Calculated properties

monoclinic Hf$_{3}$SnO$_{8}$ (No. 3), (001) surface plane, terminated by 2 O over 2 Hf, from the bulk band edges / r²SCAN / ionization potential (IP) 7.52 eV
cubic LaY$_{3}$O$_{6}$ (No. 206) / r²SCAN / shortest Y–O distance 2.25 Å / shortest La–O distance 2.41 Å